ZnBaSb<sub>8</sub> [#129] by r2SCAN+rVV10 => net moment 0.00 μB/atom